formula & symmetry & case & method & result \\
\hline
Ag$_{3}$Co$_{3}$Al & #160 & - & EAM (force field) & lowest zone-center optical phonon frequency (negative if imaginary) 42.00 cm-1 \\
Mg$_{2}$Sc$_{6}$O & #225 & under an applied pressure of 6 GPa & HSE06 & calculated bandgap 0.0 eV \\